DFT results

Within the RPA on parting layers (on PBEsol's orbitals, with r2SCAN+rVV10's spacing and relaxation), NaSnP (space group R3m, #160) is found to have an E_exf (RPA) of 74.2 meV Å⁻².
Within the RPA on parting layers (on PBEsol's orbitals, with r2SCAN+rVV10's spacing and relaxation), W2Re3O2N8H5 (space group Cm, #8) is found to have an E_exf (RPA) of 99.0 meV Å⁻².